DFT results

r²SCAN predicts that NaLi2InCl6 (space group R3) has an EFG tensor eigenvalue Vzz for Na of 0.143 ×10²¹ V/m², a ηQ(Na) of 0.00, a size of the Na NMR quadrupolar coupling CQ of 0.358 MHz, a highest-frequency Na NQR line of 0.179 MHz, an EFG tensor eigenvalue Vzz for In of 0.092 ×10²¹ V/m² and a ηQ(In) of 0.00.